Computed values

Calculations on atomic N adsorbed on bare Ir(111) (coverage 0.98 per nm²) with vdW-DF2 yield a shortest bond from adsorbate N to surface Ir of 1.98 Å.